First-principles data

formula & space group & method & result \\
\hline
MgNbCo2 & Fm-3m & r²SCAN & largest sphere-integrated spin magnetic moment 1.40 μB \\
Nb3Mn & Immm & r²SCAN & largest sphere-integrated spin magnetic moment 3.01 μB \\
cubic EuSn3 & Pm-3m & r²SCAN & largest sphere-integrated spin magnetic moment 6.83 μB \\
orthorhombic La2CoO5 & Pnma & r2SCAN+U & largest sphere-integrated spin magnetic moment 2.35 μB; energy of the lowest competing magnetic order relative to the lowest altermagnetic order -17 meV per magnetic atom \\